Calculated properties

A slab cut parallel to the (110) plane of gallium(III) phosphide (t ≈ 12 Å, outermost P atoms replaced with Sb) was studied in GGA-PBEsol, where its ionization potential equals 4.2 eV.
Within r²SCAN, a neutral N vacancy (site 4 of 6) in Al3InGa2N6 (space group P1) (36-atom cell) is found to have a maximum spin magnetic moment on a single atom of 0.081 μB.
Within MACE-MPA-0+D3(BJ) (machine-learned potential), NbO8P2Ta (space group #71) is found to have a V/N of 10 Å3/atom.
The (010) face of As2BaGa2 (space group #14) (film 15.2 angstroms in thickness) was studied in GGA-PBE, where its ionization potential equals 4.1 eV.